* Ti2Co3In in P4/mmm: r2SCAN meta-GGA interband ε2 (3 eV) 28, interband ε2 (5 eV) 9.5